## Ag4Te5S (Pmmn, #59)
DFT (r2SCAN) results
net spin moment: 0.00 Bohr magnetons per atom

## YSc2Zn9 (R-3m, #166)
DFT (r2SCAN) results
line resistivity at 8 nm linewidth and 300 K (square cross-section, r2SCAN with any spin-orbit coupling correction): 33.1 micro-ohm cm
Drude relaxation time at 300 K: 9.6 fs
ρ_ph(77 K) from Ziman's formula (r2SCAN, with any SOC correction): 3.81 micro-ohm cm
unscreened plasma frequency ω_p from the r²SCAN functional: 4.68 eV
d ln ρ_e-ph/dT at T = 300 K (r2SCAN, SOC-corrected where applicable): 0.358 % per K
resistivity anisotropy ρ_max/ρ_min (r2SCAN, with any spin-orbit correction): 1.16

## CuAlTe2 (I-42d, #122)
HSEsol results
high-frequency dielectric constant: 7.83
lowest optical phonon frequency at Γ: 59 cm^-1
highest Γ-point phonon frequency including LO–TO splitting: 344 cm^-1

## Hf7B6CN2 (Cmmm, #65)
hybrid DFT (HSE06) results
calculated E_g: 0.00 eV

## Mg2AsN3 (Cmc21, #36)
r2SCAN+rVV10 results
K_0: 143 GPa

## melilite-type Ba2MgGe2O7
DFT (r2SCAN) results
net spin moment: 0.00 Bohr magnetons per atom

## Sr4SnN4 (P-1, #2)
DFT (r2SCAN) results
fully quasi-harmonic mean linear thermal expansivity at T = 300 K computed with r2SCAN: 10.0 ppm/°C
fraction of the positive contribution to thermal expansion canceled by modes with negative Grüneisen parameters at 300 K (r2SCAN): 0.00 %

## Tb5Ga2Bi2 (Cmce, #64)
DFT-PBEsol results
shear modulus: 24 GPa
modulus of elasticity: 63 GPa

## AgCuGa2Te2Se2 (C2, #5), temperature: 300
hybrid DFT (HSE06) results
lattice thermal conductivity along the c axis at 300 K (BTE, HSE06): 2.09 W m⁻¹ K⁻¹

## InGaTe(001) surface (Imma, #74)
DFT (r2SCAN) results
surface energy σ: 0.17 J m-2

## BiVO4 (Pbcn, #60)
the Bethe-Salpeter equation (on r2SCAN's bands) results
BSE-calculated electron–hole binding energy of the lowest-lying spin-singlet exciton: 0.443 eV
E(S_1) − E(T_1): 156.5 meV
lowest bright exciton oscillator strength for optimally polarised light: 2.33 per nm³
total oscillator strength density of the lowest-lying bright exciton: 0.78 per nm³
energy spacing from the lowest singlet exciton (S_1) to the first nondark one: 0.000 meV
energy of the first bright exciton relative to the lowest singlet exciton: 0.000 meV

## Lu2O2(O2) (C2/m, #12)
DFT (r2SCAN) results
r2SCAN phonon thermal conductivity in the a direction at 300 K from Boltzmann transport theory: 22.46 W m⁻¹ K⁻¹
b-axis κ_l at T = 300 K obtained by solving the BTE with the r²SCAN functional: 21.75 W m⁻¹ K⁻¹
c-axis phonon thermal conductivity κ_ph at T = 300 K (Boltzmann transport equation, r²SCAN meta-GGA): 18.13 W m⁻¹ K⁻¹
phonon mean-free-path at a normalised accumulated thermal conductivity of 0.5 at 300 K (Peierls–Boltzmann equation, r²SCAN): 68.7 nm
isotope-pure κ_ph at T = 300 K, averaged over directions (BTE, r2SCAN): 20.82 W m⁻¹ K⁻¹
τ_4ph⁻¹/τ_tot⁻¹ for heat-carrying modes (r2SCAN-BTE, T = 300 K): 3.0 %

## Tb2Hf2O5Se2 (I4/mmm, #139)
a fit to the RPA's screening (on r2SCAN's bands) results
inverse screening length μ: 1.32 Å⁻¹

## La2Y2As3S (Cmmm, #65)
r2SCAN, with independent particles results
thin-film extinction coefficient (k) at λ = 193 nm: 2.07
n (film, λ = 193 nm): 2.08

## Cu2ZnSnTe3Se (Cm, #8)
hybrid DFT (HSE06) results
ΔE_f: -0.39 eV atom⁻¹

## V2OF5 (P1, #1)
r2SCAN, Reuss's bound at 300 K results
Reuss bulk modulus K_R at 300 K (r2SCAN): 23.0 GPa

## TlNbTeO6 (Ima2)
G0W0 from r2SCAN, before the exciton results
calculated QP gap E_g (G₀W₀, no e–h interaction): 4.59 eV

## Ca4Bi2O9 (P-3c1)
DFT (r2SCAN) results
highest principal lattice thermal conductivity (LTC) at 300 K from an r2SCAN phonon BTE calculation: 6.05 W m⁻¹ K⁻¹

## Bi8Te3 (R-3m, #166)
r2SCAN+rVV10 results
ΔE_f: -0.12 eV atom⁻¹

## tetragonal PtS
hybrid DFT (HSE06) results
calculated E_g: 1.66 eV
expt.: band gap 0.64 eV (thermal gap)

## KBa4O5 (Immm)
r2SCAN+rVV10 results
transparency bandwidth above the lowest plasmon energy: 2.63 eV
width of the hyperbolic energy window: 1.34 eV
C* value in CIELAB colour space: 30
lightness L*: 38
colour coordinate a*: 29
b*: 9

## Sc2ZrO5 (Cmcm, #63)
DFT (r2SCAN) results
shear modulus: 66 GPa
modulus of elasticity: 176 GPa

## RhSbAs (P21/c), (001) surface
DFT (r2SCAN) results
surface energy σ: 1.10 J m-2

## Ti8C5 (R-3m)
DFT (r2SCAN) results
mass density: 4.58 g/cm^3
formation energy with respect to competing phases: 21 meV atom⁻¹
atomisation energy per atom: 6.66 eV atom⁻¹
density of states at the Fermi level: 0.34 per eV per atom

## PdS (P42/mmc), (101) surface
DFT (r2SCAN) results
surface energy σ: 0.74 J m-2

## Ag6Zn7(01-12) surface (R-3m, #166)
DFT (r2SCAN) results
surface energy σ: 1.06 J m-2

## Ta6O (C2/m, #12)
the Boltzmann equation for a metal (r2SCAN, scaled by Ziman's formula, with PBEsol's spin-orbit correction) results
ρ_ph(77 K) from Ziman's formula (r2SCAN, with any SOC correction): 4.03 micro-ohm cm

## LaNiO2(O2) (P-1, #2)
Boltzmann equation in r2SCAN+U results
relative contribution of phonon coherences to the lattice thermal conductivity at 300 K (BTE, r2SCAN+U): 2.74 %
mean relative phonon linewidth at 300 K (BTE, r2SCAN+U): 2.53 %

## NbW2B4 (Immm, #71)
DFT (r2SCAN) results
cell volume per atom: 9.8 Å3/atom

## Ca2ZrN2 (P-3m1, #164)
anisotropic Eliashberg theory in r2SCAN results
superconducting transition temperature from anisotropic Eliashberg theory in r2SCAN, including any correction for spin-orbit coupling: 0.0 K

## Mg3SeS2 (P-3m1, #164)
DFT (r2SCAN) results
cell volume per atom: 18.5 Å3/atom

## KNiSbO4 (C2, #5)
r2SCAN+U results
ΔE_f: -1.69 eV atom⁻¹